DFT results

formula  system  functional  remark  Arrhenius activation energy for molecular desorption (250 °C) [eV]  log10(ν_des / s⁻¹) for desorption of the intact molecule at 250 °C  log10[k_des,mol (s⁻¹)] at 150 °C  log10[k_des,mol (s⁻¹)] at 250 °C
Si-CH3-terminated amorphous SiO2 (4.1 groups per nm²)  MoCl5 adsorbed, 1.45 nm² supercell  transition-state theory on r2SCAN+rVV10  not checked against measurements; one patch of a glass that a learned potential made; the slab may have a lower form  0.41  16.7  11.8  12.7